When the reaction Ca* + Ga(CH3)3(g) → [1 Ga in Ca's place, with 1 CH3 adsorbed]* + Ca(CH3)2(g) at a top Ca atom (originally bonded to 5 O) on clean CaO(100) (1.37 nm² supercell) is calculated with HSE06-D3(BJ)//r2SCAN+rVV10 (remark: not checked against measurements), the conversion energy ΔE_conv is 4.24 eV.